Calculated properties

BrHRb2S in P2_1/m, monoclinic was studied in r²SCAN+rVV10, where its S NQCC (absolute value) equals 33.8 MHz, its highest zero-field quadrupole resonance frequency of the S nuclei equals 16.9 MHz, its bromine electric field gradient (Vzz) equals -1.17 ×10²¹ V/m², its Br-site field-gradient asymmetry parameter equals 0.72, its Br NQCC (absolute value) equals 8.72 MHz and its highest zero-field quadrupole resonance frequency of the Br nuclei equals 4.73 MHz.

Within r²SCAN+rVV10, C11H8O3 in C2/c, monoclinic is found to have an effective mass of electrons of 2.10 m_e.

B6CdO18Pb8 in R-3, rhombohedral was studied in r²SCAN shifted to the HSE06 gap, where its static index of refraction (electronic only) equals 2.00, its optical dielectric constant equals 3.99, its n(589 nm) equals 2.06, its long-wavelength refractive-index anisotropy equals 0.079, its Δn(589 nm) equals 0.091 and its Vd equals 24.

Within r2SCAN meta-GGA, Au2IrTi2 in Cmmm, orthorhombic is found to have a shortest Ti–Ir bond length of 2.69 Å and a shortest Ti–Au bond length of 2.84 Å.